First-principles data

MoPt3Sb12 (R-3) was studied in HSE, where its calculated E_gap equals 0.00 eV.
Within HSE, NbNOF6 (P42cm) is found to have a calculated smallest valence-to-conduction band separation at the same k-point of 5.42 eV.